Calculated properties

Formula  Space group  System  Theory  Remark  M_tot per cell [Bohr magnetons]  Maximum spin magnetic moment on a single atom [Bohr magnetons]
ordered Ge2.5Si0.5N4  I-4, tetragonal  neutral N_i defect, 28-atom cell  DFT (PBEsol)  -  1  0.194
rock-salt PbSe  Fm-3m  Bi substituting for Pb, 12.5% Bi  hybrid DFT (HSE06)  doubtful  0.000  0.000
alpha-GaF3  -  neutral Cu_i defect, 32-atom cell  DFT (PBE)  doubtful  0.291  0.007
ordered Ge0.5Si2.5N4  Pm, monoclinic  neutral F_i defect, 28-atom cell  PBE+D3(BJ)  doubtful: the run may have ended in a false, metastable or unconverged electronic or spin state  0.039  0.013